Computed values

| compound | space group | system | theory | result |
|---|---|---|---|---|
| Zr₂Ti₃C₅ | R-3m, #166 | V_Ti⁰ (site 2 of 2), 40 atoms per supercell | SOGGA | N(E) within ~0.4 eV of EF 0.269 states/eV per atom |
| Pd₈Si₂S | P-1, #2 | Pd_Si⁰, 33 atoms per supercell | BLYP | N(E) within ~0.4 eV of EF 0.481 states/eV per atom |
| D03 Fe₃Ga | Fm-3m, #225 | - | PBEsol+DMFT | largest lasting magnetic moment of any d shell in the paramagnetic regime 2.349 μ_B; maximum short-time (τ = 0) d-shell moment 2.628 μ_B |
| PtCoGe | P3m1, #156 | (11-20) surface plane, 4.0 Å slab | DFT-HSE06 | net spin moment 0.68 μ_B/atom |